Calculated properties

[r2SCAN+rVV10] Cl6KPu (C2/m): electrons per atom (filled shells, K 3p) = 6.0, band centre from the valence band top (filled shells, K 3p) = -11.89 eV, electrons per atom (filled shells, Pu 6d) = 2.4, electrons per atom (filled shells, Pu 5f) = 4.9, band centre from the valence band top (filled shells, Pu 5f) = -1.15 eV, electrons per atom (filled shells, Cl 3p) = 5.2
[r2SCAN meta-GGA] G-phase Al16Co7Ti6: electrons per atom (filled shells, Ti 3d) = 2.9, band centre from the Fermi level (filled shells, Ti 3d) = -1.49 eV, electrons per atom (filled shells, Co 3d) = 8.1, band centre from the Fermi level (filled shells, Co 3d) = -1.78 eV, electrons per atom (filled shells, Al 3p) = 2.3, band centre from the Fermi level (filled shells, Al 3p) = -3.74 eV
[r2SCAN meta-GGA] TlAlTiO4 (Imm2): electrons per atom (filled shells, Ti 3d) = 2.0, band centre from the valence band top (filled shells, Ti 3d) = -2.98 eV, electrons per atom (filled shells, O 2p) = 5.0, band centre from the valence band top (filled shells, O 2p) = -2.19 eV
[r2SCAN+U] BaCoNbO5 (C2/c): electrons per atom (filled shells, Ba 5p) = 5.9, band centre from the valence band top (filled shells, Ba 5p) = -10.35 eV, electrons per atom (filled shells, Co 3d) = 6.8, band centre from the valence band top (filled shells, Co 3d) = -4.47 eV, electrons per atom (filled shells, Nb 4d) = 2.5, band centre from the valence band top (filled shells, Nb 4d) = -3.79 eV
[r2SCAN meta-GGA] BBiTi3 (P6_3/mmc): electrons per atom (filled shells, Bi 6p) = 3.8, band centre from the Fermi level (filled shells, Bi 6p) = -3.99 eV
[r2SCAN meta-GGA] C3Ti3V (Cmcm): electrons per atom (filled shells, Ti 3d) = 2.8, band centre from the Fermi level (filled shells, Ti 3d) = -2.81 eV, electrons per atom (filled shells, V 3d) = 3.7, band centre from the Fermi level (filled shells, V 3d) = -2.20 eV, electrons per atom (filled shells, C 2p) = 3.4, band centre from the Fermi level (filled shells, C 2p) = -3.47 eV
[r2SCAN meta-GGA] CoFeMnSb (F-43m): electrons per atom (filled shells, Sb 5s) = 1.5, band centre from the Fermi level (filled shells, Sb 5s) = -11.07 eV, electrons per atom (filled shells, Sb 5p) = 3.7, band centre from the Fermi level (filled shells, Sb 5p) = -5.05 eV
[r2SCAN+rVV10] SnAs3Te6 (P21/m): electrons per atom (filled shells, As 4p) = 3.0, band centre from the Fermi level (filled shells, As 4p) = -3.92 eV, electrons per atom (filled shells, Te 5s) = 1.9, band centre from the Fermi level (filled shells, Te 5s) = -11.05 eV, electrons per atom (filled shells, Te 5p) = 4.1, band centre from the Fermi level (filled shells, Te 5p) = -2.66 eV
[r2SCAN+rVV10] Ag14Mg2Te9 (P-1): electrons per atom (filled shells, Ag 4d) = 9.9, band centre from the valence band top (filled shells, Ag 4d) = -4.56 eV, electrons per atom (filled shells, Te 5s) = 1.8, band centre from the valence band top (filled shells, Te 5s) = -11.78 eV, electrons per atom (filled shells, Te 5p) = 4.9, band centre from the valence band top (filled shells, Te 5p) = -3.17 eV
[r2SCAN+rVV10] Ba6FGe2N (P2_1/c): electrons per atom (filled shells, Ba 5p) = 6.0, band centre from the valence band top (filled shells, Ba 5p) = -13.76 eV, electrons per atom (filled shells, Ge 4s) = 1.7, band centre from the valence band top (filled shells, Ge 4s) = -6.91 eV, electrons per atom (filled shells, Ge 4p) = 4.2, band centre from the valence band top (filled shells, Ge 4p) = -0.73 eV
[r2SCAN+rVV10] C13H9BrF3N (P2_1/m): electrons per atom (filled shells, Br 4p) = 5.0, band centre from the valence band top (filled shells, Br 4p) = -2.11 eV, electrons per atom (filled shells, F 2p) = 5.1, band centre from the valence band top (filled shells, F 2p) = -6.01 eV
[r2SCAN+rVV10] B4Br23Tb16 (C2/m): electrons per atom (filled shells, Tb 5d) = 1.9, band centre from the Fermi level (filled shells, Tb 5d) = -3.26 eV, electrons per atom (filled shells, B 2p) = 2.6, band centre from the Fermi level (filled shells, B 2p) = -1.43 eV, electrons per atom (filled shells, Br 4p) = 5.3, band centre from the Fermi level (filled shells, Br 4p) = -5.14 eV
[r2SCAN meta-GGA] Co2Ge3 (C2/c): electrons per atom (filled shells, Co 3d) = 8.0, band centre from the Fermi level (filled shells, Co 3d) = -2.18 eV, electrons per atom (filled shells, Ge 4s) = 1.5, band centre from the Fermi level (filled shells, Ge 4s) = -8.83 eV, electrons per atom (filled shells, Ge 4p) = 2.6, band centre from the Fermi level (filled shells, Ge 4p) = -3.88 eV
[r2SCAN+rVV10] C18H20CdN6O8 (P-1): electrons per atom (filled shells, N 2p) = 3.4, band centre from the valence band top (filled shells, N 2p) = -4.91 eV, electrons per atom (filled shells, H 1s) = 0.6, band centre from the valence band top (filled shells, H 1s) = -6.39 eV
[r2SCAN+U+rVV10] Br6Cs2GaTi (Immm): electrons per atom (filled shells, Cs 5p) = 6.0, band centre from the valence band top (filled shells, Cs 5p) = -7.68 eV, electrons per atom (filled shells, Ga 4s) = 1.9, band centre from the valence band top (filled shells, Ga 4s) = -3.01 eV, electrons per atom (filled shells, Ga 4p) = 1.1, electrons per atom (filled shells, Ti 3d) = 2.5
[r2SCAN+rVV10] KMgInCl4 (P21/m): electrons per atom (filled shells, K 3p) = 6.0, band centre from the valence band top (filled shells, K 3p) = -12.33 eV, electrons per atom (filled shells, In 5s) = 2.0, band centre from the valence band top (filled shells, In 5s) = -1.67 eV, electrons per atom (filled shells, In 5p) = 0.7, electrons per atom (filled shells, Cl 3p) = 5.7
[r2SCAN+rVV10] C17H10ClN3O2 (P-1): electrons per atom (filled shells, C 2p) = 2.7, band centre from the valence band top (filled shells, C 2p) = -5.11 eV, electrons per atom (filled shells, H 1s) = 0.7, band centre from the valence band top (filled shells, H 1s) = -6.09 eV, electrons per atom (filled shells, O 2p) = 4.3, band centre from the valence band top (filled shells, O 2p) = -4.55 eV
[r2SCAN meta-GGA] Bi2Li8O10Pd (C2/m): electrons per atom (filled shells, O 2p) = 5.1, band centre from the valence band top (filled shells, O 2p) = -2.48 eV
[r2SCAN meta-GGA] Ag8SiSe6 (Pmn21): electrons per atom (filled shells, Ag 4d) = 9.9, band centre from the valence band top (filled shells, Ag 4d) = -3.63 eV, electrons per atom (filled shells, Si 3p) = 2.3, electrons per atom (filled shells, Se 4p) = 4.8, band centre from the valence band top (filled shells, Se 4p) = -3.01 eV
[r2SCAN meta-GGA] Ni4BiSb12 (Im-3): electrons per atom (filled shells, Ni 3d) = 8.9, band centre from the Fermi level (filled shells, Ni 3d) = -2.56 eV, electrons per atom (filled shells, Bi 6s) = 1.9, band centre from the Fermi level (filled shells, Bi 6s) = -10.89 eV, electrons per atom (filled shells, Bi 6p) = 3.0, band centre from the Fermi level (filled shells, Bi 6p) = -2.74 eV
[r2SCAN+rVV10] NpRb3Se4 (P2/c): electrons per atom (filled shells, Rb 4p) = 6.0, band centre from the valence band top (filled shells, Rb 4p) = -10.41 eV, electrons per atom (filled shells, Np 6d) = 2.5, electrons per atom (filled shells, Np 5f) = 3.9, band centre from the valence band top (filled shells, Np 5f) = -0.88 eV, electrons per atom (filled shells, Se 4p) = 4.7
[r2SCAN meta-GGA] BiGaMg14 (Amm2): electrons per atom (filled shells, Bi 6p) = 4.3, band centre from the Fermi level (filled shells, Bi 6p) = -3.43 eV
[r2SCAN+U] CuF4Mg (I4/mcm): electrons per atom (filled shells, Cu 3d) = 9.1, band centre from the valence band top (filled shells, Cu 3d) = -2.36 eV, electrons per atom (filled shells, F 2p) = 5.8, band centre from the valence band top (filled shells, F 2p) = -2.69 eV
[r2SCAN meta-GGA] MgO21P6Ta2 (P2_1/c): electrons per atom (filled shells, Ta 5d) = 2.3, band centre from the valence band top (filled shells, Ta 5d) = -4.95 eV, electrons per atom (filled shells, P 3p) = 1.1, band centre from the valence band top (filled shells, P 3p) = -5.46 eV, electrons per atom (filled shells, O 2p) = 5.0, band centre from the valence band top (filled shells, O 2p) = -3.01 eV
[r2SCAN meta-GGA] AlLa3Pd3 (Cmcm): electrons per atom (filled shells, La 5d) = 2.1, band centre from the Fermi level (filled shells, La 5d) = -1.98 eV, electrons per atom (filled shells, La 4f) = 0.2, band centre from the Fermi level (filled shells, La 4f) = -2.00 eV, electrons per atom (filled shells, Pd 4d) = 9.2, band centre from the Fermi level (filled shells, Pd 4d) = -3.41 eV
[r2SCAN meta-GGA] H6IrLiSr (F-43m): electrons per atom (filled shells, Ir 5d) = 8.2, band centre from the valence band top (filled shells, Ir 5d) = -1.02 eV, electrons per atom (filled shells, H 1s) = 1.3, band centre from the valence band top (filled shells, H 1s) = -2.07 eV
[r2SCAN+U] CrF6GaTl2 (Pmmn): electrons per atom (filled shells, Tl 6s) = 1.8, band centre from the valence band top (filled shells, Tl 6s) = -3.52 eV, electrons per atom (filled shells, Tl 6p) = 0.5, band centre from the valence band top (filled shells, Tl 6p) = -3.78 eV, electrons per atom (filled shells, Ga 4s) = 1.6, band centre from the valence band top (filled shells, Ga 4s) = -1.80 eV
[r2SCAN+rVV10] AtO2RaSb (Cmcm): electrons per atom (filled shells, Sb 5s) = 1.5, band centre from the valence band top (filled shells, Sb 5s) = -6.58 eV, electrons per atom (filled shells, Sb 5p) = 1.6, band centre from the valence band top (filled shells, Sb 5p) = -3.59 eV, electrons per atom (filled shells, O 2p) = 5.1, band centre from the valence band top (filled shells, O 2p) = -3.16 eV
[r2SCAN meta-GGA] Ir2Ta5V (P-4m2): electrons per atom (filled shells, Ta 5d) = 4.0, band centre from the Fermi level (filled shells, Ta 5d) = -2.66 eV, electrons per atom (filled shells, V 3d) = 3.9, band centre from the Fermi level (filled shells, V 3d) = -1.79 eV, electrons per atom (filled shells, Ir 5d) = 7.8, band centre from the Fermi level (filled shells, Ir 5d) = -3.79 eV
[r2SCAN meta-GGA] Ba2Pt2Zn (Fdd2): electrons per atom (filled shells, Ba 5p) = 6.0, band centre from the Fermi level (filled shells, Ba 5p) = -13.99 eV, electrons per atom (filled shells, Pt 5d) = 9.4, band centre from the Fermi level (filled shells, Pt 5d) = -3.01 eV, electrons per atom (filled shells, Zn 3d) = 10, band centre from the Fermi level (filled shells, Zn 3d) = -7.35 eV
[r2SCAN meta-GGA] CCo2LaSn2Y (Cm): electrons per atom (filled shells, Co 3d) = 7.9, band centre from the Fermi level (filled shells, Co 3d) = -1.88 eV, electrons per atom (filled shells, Sn 5s) = 1.4, band centre from the Fermi level (filled shells, Sn 5s) = -7.71 eV, electrons per atom (filled shells, Sn 5p) = 2.9, band centre from the Fermi level (filled shells, Sn 5p) = -2.71 eV
[r2SCAN meta-GGA] Ba3Ga2Zn3 (Cmcm): electrons per atom (filled shells, Ga 4p) = 3.5, band centre from the Fermi level (filled shells, Ga 4p) = -1.76 eV